First-principles data

1. orthorhombic MnAu2Sn6 intermetallic in Immm, no. 71, (001) facet, 7.1 Å film: r²SCAN density of states N(E) averaged over approximately E_F ± 0.2 eV 0.580 states/eV per atom, degree of spin polarisation around E_F -22.94 %, largest atomic spin magnetic moment 3.288 μB
2. Zr3FeCu in C2/m, (100) surface, 3.9 Å film: HSE06 density of states N(E) averaged over approximately E_F ± 0.2 eV 0.739 states/eV per atom
3. HfNb2TiO8 in Cmm2, (010) surface, 10.1 Å film: PBEsol density of states N(E) averaged over approximately E_F ± 0.2 eV 0.392 states/eV per atom, degree of spin polarisation around E_F 52.92 %, largest atomic spin magnetic moment 0.407 μB
4. tetragonal titanium niobium germanide (Ti2NbGe2) in P4/mbm, no. 127, (100) facet, 6.8 Å film: HSEsol density of states N(E) averaged over approximately E_F ± 0.2 eV 0.554 states/eV per atom
5. cubic NbNiSn intermetallic in F-43m, no. 216, (110) facet, 6.3 Å film: PBEsol density of states N(E) averaged over approximately E_F ± 0.2 eV 0.614 states/eV per atom
6. Mg3Hf3Zr in P63/m, (0001) surface, 12.3 Å film: r²SCAN density of states N(E) averaged over approximately E_F ± 0.2 eV 0.901 states/eV per atom
7. monoclinic La2PdZn intermetallic in P21/m, no. 11: r²SCAN density of states N(E) averaged over approximately E_F ± 0.2 eV 0.837 states/eV per atom
8. hexagonal Sc2Co3Ga intermetallic in P63/mmc, no. 194, (10-10) facet, 8.6 Å film: PBEsol density of states N(E) averaged over approximately E_F ± 0.2 eV 1.370 states/eV per atom, degree of spin polarisation around E_F -40.18 %, largest atomic spin magnetic moment 0.840 μB
9. tetragonal Nb8Ir intermetallic in I4/mmm, no. 139, (100) facet, 9.7 Å film: HSE06 density of states N(E) averaged over approximately E_F ± 0.2 eV 0.712 states/eV per atom
10. rhombohedral Ag4In intermetallic in R-3m, no. 166, (0001) facet, 11.7 Å film: LDA (remark: doubtful) density of states N(E) averaged over approximately E_F ± 0.2 eV 0.371 states/eV per atom
11. hexagonal MgScPt intermetallic in P-62m, no. 189: PBEsol density of states N(E) averaged over approximately E_F ± 0.2 eV 0.798 states/eV per atom
12. trigonal ScPd2In2 intermetallic in P-3m1, no. 164, (0001) facet, 5.5 Å film: PBEsol (remark: doubtful) density of states N(E) averaged over approximately E_F ± 0.2 eV 0.501 states/eV per atom